Computed values

With rev-vdW-DF2, we obtain for MoSe2 (4 ML, layer sequence AbA BcB AbA BcB) (bottom-up stacking notation, uppercase anions, clamped-ion calculation in an external out-of-plane field D/ε0 (up is positive), top-minus-bottom vacuum potential difference with the external ramp removed) (remark: not checked against measurements) a potential step ΔV under a vertical field of -1 V/nm of -2336.3 mV, a potential step ΔV under a vertical field of -0.4 V/nm of -967.6 mV, a potential step ΔV under a vertical field of 0 V/nm of -54.9 mV, a potential step ΔV under a vertical field of 0.4 V/nm of 857.7 mV, a potential step ΔV under a vertical field of 1 V/nm of 2226.2 mV and a potential step ΔV under a vertical field of 2 V/nm of 4508.3 mV.